{"formula": "Al5NiMn4", "sg": "P4/mmm, #123", "xc": "DFT (PBEsol)", "formation energy from the elements [eV per atom]": -0.3}
{"formula": "SnSmO", "sg": "P4/nmm, #129", "xc": "DFT (r2SCAN)", "formation energy from the elements [eV per atom]": -2.1}
{"formula": "Ga5ScN6", "sg": "Pmm2", "xc": "DFT (PBEsol)", "static dielectric constant κ": 11}
{"formula": "C3H12AlN", "sg": "R3m", "case": "on the lattice of C3H12GaN", "xc": "rVV10", "nearest-neighbor distance averaged over all atoms [Å]": 1.241, "average nearest-neighbor distance at the 3-coordinate Al site [Å]": 1.607}